DFT results

r²SCAN+rVV10 run on F-terminated Ge(111) with one F per top-layer Ge atom, etch step Cl2(g) → Cl (on a further Ge) + Cl (on a further Ge), with the surface's Ge-Ge and Ge-Ge parted, and Ge-F formed (the first reaction of Cl2 near the Ge-Ge back bond of (*Ge)GeF3; once the site has reacted with 2 F2), 1.25 nm² slab cell (remark: an adsorbed atom starts beneath the surface) finished: Cl-Cl distance at the transition state, a bond that the reaction breaks = 2.36 Å, lower bound on the imaginary-mode wavenumber of the transition state = 107 1/cm
TASK on r²SCAN+rVV10 geometries run on a shorted capacitor of polar (Pca21) ZrO2 (001) between Mo(110) electrodes, 8 cation planes thick, bcc Mo strained to fit the film, abrupt single-domain model, polarization counted from cubic fluorite, with 1/2 O removed for each outermost cation at its top interface, at the bottom electrode (remark: the same calculation in r2SCAN+rVV10 missed its lab check; includes any change in the interface's bonding) finished: Δφ_Bn on switching P from pointing toward the electrode to pointing away from it = -0.03 eV
rev-vdW-DF2//r²SCAN+rVV10 run on otherwise H-covered diamond(110), reaction CH3* + H* → CH4(g) (recombinative desorption) at two bonded surface atoms (C-CH3 and C-H), 1.07 nm² cell (remark: not checked against measurements) finished: reaction energy including product desorption = 1.86 eV, reaction energy ΔE before by-product desorption, products adsorbed = 1.72 eV, E_des of the gaseous product = 0.14 eV
rev-vdW-DF2 run on CHCHCCHC adsorbed on Al-terminated NiAl(100) (remark: this method missed its lab check) finished: formation energy ΔE_f with respect to gaseous CH₄ and H₂ = 5.13 eV
rev-vdW-DF2 run on reaction Si2H6* → 2 SiH3* on Ir(111) precovered with 2.5 Me-amd per nm², 1.61 nm² cell, Me-amd: N,N'-dimethylacetamidinate (remark: not checked against measurements; it may split as it lands; a bond is so stretched that an adsorbate may be little more than its pieces) finished: Δ_rE for separately adsorbed species = -3.65 eV
DD-r²SCAN run on 2H-AlN, Hf_Al–B_Al center, lowest formation energy configuration for each q (remark: the spin is unsure; not checked against measurements) finished: lowest eigenvalue of the elastic dipole tensor in charge state -1, with the Fermi level at the VBM (positive for lattice expansion) = -3.4 eV, elastic dipole tensor, middle principal component, q = -1, E_F at VBM, positive if the defect expands the lattice = 9.0 eV, largest eigenvalue of the defect force-dipole tensor at charge -1, with the Fermi level at the valence band edge (positive when the defect expands the lattice) = 19.9 eV
PBEsol on HSE06 geometries run on 3C-SiC (space group F-43m), Si on C's site, 3C polytype, charge +1, spin 1/2, about Cs symmetry, nucleus: Si with 3 C at 1.85 Å and 1 Si at 2.24 Å, 2.24 Å from the atom with the most spin finished: Voronoi spin population of the atom = 0.106 electrons
r²SCAN+rVV10 run on low-cristobalite SiO₂(101) (single-silanol coverage: 4.9 nm⁻²), band of the O-H stretch of hydrogen-bonded OH bonded to Si (one mode per cell) at the reacting site after the step O-HfCl3* + iPrOH → O-HfCl2(OiPr)* + HCl (earlier: HfCl4 binds at O-H and loses Cl as HCl), 1.6 nm² per periodic cell (remark: such values missed their lab check in r2SCAN+rVV10; the product may have lower forms) finished: harmonic normal-mode frequency = 3565 1/cm, harmonic wavenumber after deuteration (H → D) = 2598 1/cm
LDA run on tetragonal (P42/nmc) HfO2 with Gd on 6.25% of the cation sites and compensating vacancies on 1.56% of the O sites, clamped to the polar phase's (001) plane at 0% biaxial strain, in its own lowest orientation, one quasi-random Hf30Gd2O63 cell (remark: the same calculation in r2SCAN+rVV10 missed its lab check; the tetragonal cell is distorted, and is tetragonal only on average) finished: total energy relative to the ferroelectric orthorhombic (Pca2_1) film = 34.0 meV per formula unit
PBEsol on HSE06 geometries run on monoclinic ZrO2 (space group P21/c), La on Zr's site next to N on O's site, charge +1, spin 1/2, on the O site with 3 Zr at a mean 2.09 Å, about C1 symmetry, nucleus: Zr with 6 O at 2.06 to 2.29 Å and 1 N at 2.31 Å, 2.31 Å from the atom with the most spin (remark: the isotropic part is numerically unsure by about 3 MHz; the isotropic part lacks core polarization) finished: ⁹¹Zr isotropic hyperfine coupling constant = 8.11 MHz
PBEsol run on uncovered (0001) face of cobalt, band of the in-plane vibration of H bonded to three Co (the lower in wavenumber of 2 such; one mode per cell) at the reacting site after the step EtSH → SEt* + H* (EtSH dissociates at a bond to H), 0.8 nm² per periodic cell (remark: not checked against measurements; the product may have lower forms) finished: integrated IR absorption intensity per cell, polarised along the surface normal = 0.0 km/mol
DD-PBE0 on HSE06 geometries run on wurtzite GaN (space group P63mc), Mg on Ga's site next to Mg on Ga's site, charge -1, spin 1/2, about Cs symmetry, nucleus: Mg with 4 N at 2.00 to 2.14 Å, part of the defect, 2.14 Å from the atom with the most spin (remark: the isotropic part lacks core polarization) finished: A_iso(²⁵Mg) = 5.28 MHz, ²⁵Mg axial hyperfine parameter b (A∥ = a + 2b) = -1.47 MHz
HSE06 on r²SCAN geometries run on GaAlAs₂ in the P-4m2 structure with 12.5% Cd occupancy of the Ga sublattice (1.4×10²¹ cm⁻³), ordered alloy supercell, periodic charge-neutral doping, pristine r2SCAN lattice constants, SOC not included (remark: not checked against measurements) finished: number of free holes contributed by each dopant atom = 1, calculated forbidden energy gap of the dopant-free host = 1.824 eV
r²SCAN with semicore states run on amorphous In-Ga-Zn oxide (In:Ga:Zn = 3:2:1), O atom (bonded to 2 In and 1 Ga at 1.86 to 2.12 Å), defect-free, quenched sample 7 (remark: such values missed their lab check; a learned potential made the glass) finished: ¹⁷O C_Q = 5.89 MHz
r²SCAN run on Ce-doped polar orthorhombic ZrO₂ (Pca2₁) with Ce on 6.25% of cation sites, coherent with the (001) plane of the polar phase at +3% biaxial strain, in its own most stable orientation, one SQS supercell (Zr₃₀Ce₂O₆₄) (remark: not checked against measurements) finished: smallest pseudocubic lattice constant = 5.013 Å, intermediate pseudo-cubic cell parameter = 5.251 Å, long-axis lattice parameter of the pseudocubic cell = 5.464 Å
r²SCAN run on a-InGaO (In:Ga = 1:1), O atom (bonded to 3 Ga; 2.65 Å from the defect) at an O vacancy with one H 3.0 Å away (charge +1; as H on metal; the missing O was bonded to 2 In and 2 Ga; the metals nearest to the vacant site are In at 2.2 Å, Ga at 2.4 Å, Ga at 2.4 Å, In at 2.8 Å and Ga at 3.4 Å) (remark: such values missed their lab check; a learned potential made the glass) finished: ¹⁷O C_Q = 4.25 MHz, η_Q = 0.60